DFT results

monoclinic HfO2 (P21/c), vacancy of Hf next to a vacancy of O, charge -3, spin 1/2, on the O site with 3 Hf at a mean 2.08 Å, about C1 symmetry, nucleus: O with 4 Hf at 2.10 to 2.27 Å, 2.1 Å from the atom with the most spin by DD-PBE0 on HSE06 geometries (remark: the sign means little, as η is near 1) → ¹⁷O quadrupolar coupling constant CQ -0.85 MHz
α-quartz SiO₂, C(O)-B(Si) complex, charge -1, spin 1, about C1 symmetry, nucleus: O with 2 Si at 1.60 to 1.64 Å, 2.84 Å from the atom with the most spin by r²SCAN on HSE06 geometries → ¹⁷O quadrupolar coupling constant CQ -4.86 MHz, atomic spin population (Voronoi partitioning) 0.032 electrons
alpha-Al₂O₃ (R-3c), V(Al) defect, charge +3, spin 2, about C1 symmetry, nucleus: O with 4 Al at 1.87 to 1.99 Å, 2.31 Å from the atom with the most spin by r²SCAN on HSE06 geometries (remark: a lower, rearranged state exists; the state is in doubt; the ground state is unsure) → ¹⁷O quadrupolar coupling constant CQ 3.01 MHz, atomic spin population (Voronoi partitioning) 0.144 electrons
wurtzite ZnO, Au(Zn) defect, charge 0, spin 1/2, about Cs symmetry, nucleus: O with 3 Zn at 1.94 to 2.02 Å and 1 Au at 2.04 Å, 2.04 Å from the atom with the most spin, mean of 2 alike by r²SCAN on HSE06 geometries → ¹⁷O quadrupolar coupling constant CQ -3.47 MHz, atomic spin population (Voronoi partitioning) 0.089 electrons
monoclinic ZnGaInO₄ (P2/m), Fᵢ-Sn(Ga) complex, Ga and Zn ordered in rows, charge +1, spin 1/2, about Cs symmetry, nucleus: O with 2 Ga at 1.81 to 2.01 Å, with the most spin by r²SCAN on HSE06 geometries → ¹⁷O quadrupolar coupling constant CQ -7.04 MHz, atomic spin population (Voronoi partitioning) 0.503 electrons